Calculated properties

At the GGA-PBEsol level, InGa₅BN₇ in R3m, no. 160 shows an electron effective mass m* of 0.16 mₑ.

At the HSE level, LaBi₂O₄I in P4/mmm, no. 123 (remark: doubtful: it includes the strain energy of another functional's geometry) shows a formation enthalpy of -1.97 eV atom⁻¹.